Relaxed structures from a DFT study of Cu substituting for Si at the Σ5 (210)[001] symmetric tilt grain boundary in fluorite NiSi2

They can include metastable forms and reference structures, such as a clean host or a free molecule. Learned potentials proposed many of the starting structures, and made any amorphous part.

A slab (84 Ni and 168 Si atoms), relaxed in r2SCAN with the first 42 atoms held:
252
Lattice="10.7722 0 0 5.3861 12.0437 0 0 0 38.74" pbc="T T F"
Si 4.012 5.509 17.195
Si 6.872 5.541 17.186
Si 9.374 5.605 17.165
Si 12.158 5.59 17.237
Si 12.091 11.531 17.195
Si 6.681 11.626 17.165
Si 9.465 11.612 17.237
Si 14.951 11.562 17.186
Ni 5.518 3.776 17.561
Ni 10.69 3.77 17.592
Ni 7.997 9.792 17.592
Ni 13.597 9.798 17.561
Si 9.658 1.778 18.172
Si 6.965 7.8 18.172
Si 6.601 1.78 18.279
Si 3.908 7.803 18.279
Si 2.777 2.06 18.673
Si 10.856 8.082 18.673
Si 12.164 4.05 19.293
Si 4.039 4.059 19.288
Ni 2.717 5.968 19.281
Si 9.471 10.072 19.293
Si 12.118 10.081 19.288
Ni 10.796 11.989 19.281
Si 9.286 4.133 19.361
Si 6.593 10.155 19.361
Si 6.804 3.947 19.474
Si 14.883 9.969 19.474
Ni 10.624 0.05 19.753
Ni 7.931 6.073 19.753
Si 1.223 1.742 20.458
Si 4.324 1.721 20.476
Ni 6.716 1.801 20.549
Si 9.167 1.834 20.487
Si 12.403 7.743 20.476
Ni 4.023 7.823 20.549
Si 9.302 7.764 20.458
Si 6.474 7.856 20.487
Ni 10.736 3.636 21.116
Ni 8.043 9.658 21.116
Ni 5.267 3.76 21.173
Ni 13.346 9.782 21.173
Si 9.591 7.716 6.375
Si 9.643 1.82 6.674
Si 7.194 7.937 6.666
Si 10.683 5.525 6.932
Ni 8.249 5.939 7.125
Ni 5.32 11.876 7.127
Si 11.438 3.263 7.38
Ni 12.938 4.957 7.522
Ni 8.883 9.538 7.492
Si 6.743 10.19 7.514
Si 4.306 4.09 7.584
Si 6.75 4.142 7.574
Si 14.722 10.129 7.583
Si 12.261 10.182 7.604
Ni 7.956 2.253 8.206
Ni 2.725 2.511 8.185
Ni 5.373 8.297 8.181
Ni 10.929 8.404 8.213
Si 6.586 0.443 8.481
Si 4.052 0.602 8.624
Si 1.372 0.673 8.643
Si 3.958 6.446 8.566
Si 6.764 6.505 8.742
Si 9.401 0.554 8.789
Si 12.201 6.644 8.761
Si 9.49 6.673 8.848
Ni 10.845 4.784 9.347
Ni 8.059 10.89 9.399
Ni 5.422 4.809 9.511
Ni 13.514 10.828 9.528
Si 9.413 3.005 9.822
Si 9.419 9.086 9.795
Si 4.081 2.973 9.945
Si 6.747 2.995 9.936
Si 4.072 8.997 9.926
Si 6.737 9.039 9.907
Si 1.366 2.985 9.959
Si 12.173 9.044 9.97
Ni 5.398 1.174 10.536
Ni 10.797 1.207 10.575
Ni 8.099 7.239 10.567
Ni 13.511 7.214 10.558
Si 9.465 5.395 11.101
Si 12.151 5.415 11.134
Si 6.748 11.455 11.13
Si 9.434 11.452 11.114
Si 4.056 5.434 11.167
Si 6.772 5.438 11.186
Si 12.115 11.46 11.164
Si 14.851 11.465 11.195
Ni 2.725 3.619 11.787
Ni 8.107 3.631 11.765
Ni 5.415 9.637 11.759
Ni 10.768 9.64 11.753
Si 1.363 1.823 12.347
Si 4.068 1.806 12.32
Si 6.751 1.815 12.297
Si 9.441 1.835 12.315
Si 4.068 7.837 12.321
Si 6.754 7.84 12.333
Si 12.134 7.835 12.305
Si 9.438 7.856 12.329
Ni 2.722 0.031 12.947
Ni 10.797 6.047 12.925
Ni 8.082 0.041 12.969
Ni 5.397 6.054 12.973
Si 6.747 4.252 13.528
Si 9.455 4.26 13.526
Si 6.765 10.286 13.519
Si 14.818 10.276 13.519
Si 4.06 4.247 13.584
Si 12.135 4.252 13.571
Si 9.438 10.27 13.56
Si 12.123 10.276 13.562
Ni 5.416 2.426 14.086
Ni 10.779 2.447 14.106
Ni 8.083 8.466 14.11
Ni 13.477 8.454 14.077
Si 1.379 0.682 14.748
Si 9.424 0.663 14.738
Si 6.735 6.682 14.747
Si 9.46 6.703 14.736
Si 6.758 0.647 14.757
Si 4.042 0.671 14.773
Si 4.057 6.673 14.75
Si 12.115 6.694 14.766
Ni 8.098 4.904 15.285
Ni 5.401 10.924 15.275
Ni 2.701 4.901 15.367
Ni 10.78 10.917 15.363
Si 4.08 3.058 15.943
Si 6.775 3.054 15.861
Si 9.423 3.096 15.861
Si 4.074 9.078 15.856
Si 6.727 9.119 15.86
Si 12.158 9.078 15.94
Si 12.106 3.088 15.959
Si 9.413 9.109 15.957
Ni 10.768 7.324 16.547
Ni 2.69 1.305 16.551
Ni 8.098 1.272 16.566
Ni 5.399 7.295 16.562
Si 12.157 5.449 21.507
Si 4.002 5.647 21.487
Si 9.464 11.471 21.508
Si 12.081 11.669 21.487
Si 9.384 5.471 21.585
Si 6.691 11.493 21.585
Si 6.712 5.463 21.666
Si 14.791 11.485 21.666
Ni 2.715 1.215 22.196
Ni 10.795 7.237 22.195
Ni 8.157 1.228 22.425
Ni 5.465 7.25 22.424
Si 1.356 3.011 22.843
Si 6.722 3.005 22.782
Si 9.435 9.033 22.842
Si 14.801 9.026 22.782
Si 4.016 3.032 22.876
Si 9.464 3.026 22.934
Si 6.771 9.048 22.934
Si 12.095 9.054 22.877
Ni 8.105 4.831 23.442
Ni 2.673 4.867 23.364
Ni 5.411 10.853 23.441
Ni 10.752 10.889 23.364
Si 1.389 0.595 24.016
Si 4.038 0.619 24.006
Si 9.468 6.617 24.016
Si 12.117 6.641 24.006
Si 6.737 0.591 24.079
Si 9.473 0.591 24.109
Si 4.044 6.612 24.078
Si 6.78 6.613 24.109
Ni 5.387 2.394 24.643
Ni 13.467 8.416 24.643
Ni 10.851 2.388 24.691
Ni 8.158 8.41 24.691
Si 4.049 4.213 25.195
Si 6.74 4.181 25.232
Si 9.461 4.191 25.241
Si 12.161 4.218 25.221
Si 6.768 10.213 25.241
Si 9.468 10.24 25.221
Si 12.128 10.235 25.195
Si 14.819 10.203 25.232
Ni 10.804 6.004 25.789
Ni 8.111 12.025 25.789
Ni 5.393 5.978 25.869
Ni 13.472 12 25.869
Si 4.073 1.768 26.445
Si 12.152 7.79 26.445
Si 1.395 1.756 26.468
Si 6.737 1.776 26.458
Si 9.444 1.756 26.452
Si 4.045 7.798 26.458
Si 6.751 7.777 26.452
Si 9.475 7.778 26.468
Ni 2.747 3.576 27.003
Ni 8.096 3.55 27.009
Ni 5.404 9.572 27.009
Ni 10.826 9.598 27.003
Si 9.424 5.38 27.587
Si 12.163 5.386 27.581
Si 6.731 11.402 27.587
Si 9.47 11.407 27.581
Si 6.749 5.339 27.677
Si 4.069 5.362 27.678
Si 12.149 11.384 27.678
Si 14.828 11.361 27.678
Ni 10.785 1.119 28.191
Ni 5.41 1.158 28.22
Ni 8.092 7.141 28.191
Ni 13.489 7.18 28.22
Si 1.338 2.935 28.802
Si 9.417 8.957 28.802
Si 4.052 2.943 28.889
Si 9.452 2.912 28.852
Si 6.759 8.934 28.853
Si 12.131 8.965 28.889
Si 6.771 2.966 28.96
Si 4.078 8.988 28.96
Ni 10.788 4.751 29.22
Ni 8.095 10.772 29.221
Ni 5.403 4.741 29.411
Ni 13.482 10.763 29.411
Si 3.986 0.489 29.996
Si 6.826 0.529 30.021
Si 12.065 6.511 29.995
Si 4.133 6.55 30.021
Si 9.499 0.49 30.105
Si 6.806 6.512 30.105
Si 1.239 0.381 30.211
Si 9.318 6.403 30.211
Ni 2.582 2.252 30.549
Ni 10.661 8.274 30.549
Ni 8.194 2.322 30.626
Ni 5.501 8.344 30.626
Si 9.597 4.099 31.179
Si 12.044 4.113 31.16
Si 6.904 10.121 31.179
Si 9.351 10.135 31.161
Si 4.049 4.039 31.254
Si 12.128 10.06 31.254
Ni 2.701 5.902 31.626
Ni 10.78 11.924 31.626
Si 6.529 1.871 32.075
Si 3.836 7.892 32.075
Si 4.157 1.773 32.237
Si 12.236 7.795 32.237
